## ordinary bond between two Si atoms with extra F close to where SiO₂ meets the (001) face of silicon (interface model 2), 1.9 Å into the Si from interface 1
r²SCAN results
remark: one site in one model; shallow levels aren't counted; the passivant doesn't stay bonded at the defect; the defect moves or rebonds away from this site; its rebonding leaves an atom further out short of a bond
thermodynamically stable charge state with the Fermi level at the Si valence band maximum: 1 e
charge state of lowest formation energy at the Si conduction band minimum: -1 e